Crystal, Space group, System, Method, Remark, Position of the highest occupied 4f level (r2SCAN+U) [eV], Position of the lowest unoccupied 4f level (r2SCAN+U) [eV]
CeNdAl₂O₆, #155, "U: 5, valence: 3, element: Ce", "r2SCAN+U, with Ce³⁺ and U = 5 eV", with that U on Ce alone, 0.1, 5.9
PrRhS₃, #62, "U: 5, valence: 3", "r2SCAN+U, with Pr³⁺ and U = 5 eV", -, -4.3, 1.7
gadolinium borate, #62, "U: 5, valence: 3", "r2SCAN+U, with Gd³⁺ and U = 5 eV", -, -5.3, 6.4
Ce₂HfO₅, #62, "U: 5, valence: 3", "r2SCAN+U, with Ce³⁺ and U = 5 eV", -, 0.6, 6.4
NdTmO₂Te, #107, "U: 5, valence: 3, element: Tm", "r2SCAN+U, with Tm³⁺ and U = 5 eV", with that U on Tm alone, -4.7, 1.6